First-principles data

At the r2SCAN meta-GGA level, HfAl3C2N2 (C2/m) (on the lattice of HfMo3C2N2) shows an electronic DOS in a window of about ±0.2 eV centered on the Fermi energy of 0.223 states/eV per atom.
According to GW (G0W0@r²SCAN), C<sub>5</sub>H<sub>5</sub>BO<sub>4</sub> (P2<sub>1</sub>/c) (biaxial ε<sub>∥</sub> = -2.4%, (001) plane) has a computed energy gap of 5.08 eV.
At the HISS level, Li<sub>2</sub>HgSiSe<sub>4</sub> (Aem2) shows a computed energy gap of 3.08 eV.
According to MACE-MPA-0 (machine-learned potential), Fe<sub>2</sub>AlB<sub>2</sub> (Cmmm) has a formation enthalpy of -0.43 eV/atom.